a single In adatom on W(100) | transition-state theory on r2SCAN+rVV10 (remark: this method missed its lab check on barriers; the slab's magnetism may be an artefact) | jump rate per path in the next-easiest direction after the easiest at 25 °C: 2.7e-08 s⁻¹ | jump rate per path in the next-easiest direction after the easiest at 100 °C: 0.00030 s⁻¹ | jump rate per path in the next-easiest direction after the easiest at 250 °C: 13 s⁻¹ | jump rate per path in the next-easiest direction after the easiest at 400 °C: 4600 s⁻¹